Computed values

DFT (PBEsol) gives ZrPtZnIn (space group F-43m) a volume per atom of 17.5 Å³ per atom.
MN12-L predicts that Hf2SiGe (space group Amm2) (cell parameters taken from Ti2SiGe) has a near-Fermi-level density of states (DOS, window half-width ≈ 0.2 eV) of 0.212 states/eV per atom.
PBEsol+DMFT gives NbW2 (space group Fd-3m) a maximum long-time d-shell magnetic moment in the paramagnetic phase of 0.151 Bohr magnetons, a largest equal-time local magnetic moment of any d shell of 1.742 Bohr magnetons and an effective mass enhancement of 1.061.
r2SCAN meta-GGA gives Ta4Cr (space group R-3m) a lowest optical-branch frequency at the BZ center (negative for an imaginary mode) of 124.2 cm-1.
When SnO2 (P42/mnm) is measured, the band gap is 3.6 eV (n-type). DFT (PBEsol) predicts that cassiterite (tin(IV) oxide) (remark: doubtful) has a calculated VBM–CBM gap of 0.88 eV.
PET-OMat-S (machine-learned potential) predicts that In3As2Sb (space group P31m) has an E_form of -0.18 eV/atom.
rVV10 predicts that NbCdBr4 (space group C2/m) (remark: doubtful: it relaxed to a cell whose proportions differ from the given one's by over 8%) has an E_form of -0.93 eV/atom.
r2SCAN meta-GGA predicts that TaNbCo4B4 (space group Cmmm) has an E_form of -0.50 eV/atom.
vdW-DF2 predicts that Al5PSb4 (space group R3m) has a lowest optical-branch frequency at the BZ center (negative for an imaginary mode) of 39.07 cm-1.
HSEsol+SOC predicts that BaAuAlGe2 (space group I4mm) has a calculated VBM–CBM gap of 0.00 eV.
r2SCAN+rVV10 gives Ta2NiIrPt2Zn2 (space group C222) (+0.8% biaxial strain in the (001) plane) a volume per atom of 14.6 Å³ per atom.
HSE06 hybrid DFT gives Hf4AgCu (space group P4/mmm) a bulk modulus B0 of 116 GPa.
BEEF-vdW gives Sn3SSe2 (space group C2/c) a volume per atom of 27.7 Å³ per atom.
HISS gives VRh7 (space group Fm-3m) a calculated VBM–CBM gap of 0.00 eV.
DFT-LDA predicts that MgC2 (space group P42/mnm) (+1% biaxial strain in the (001) plane, other dimensions held) has a lowest optical-branch frequency at the BZ center (negative for an imaginary mode) of -106.8 cm-1, an average high-frequency dielectric constant of 4.301, a directionally averaged long-wavelength refractive index of 2.074 and a birefringence n∥ − n⊥ relative to the optic axis of -0.164.
WC predicts that La2NbAsO8 (space group I-4m2) has an electron effective mass m* of 0.88 m_0.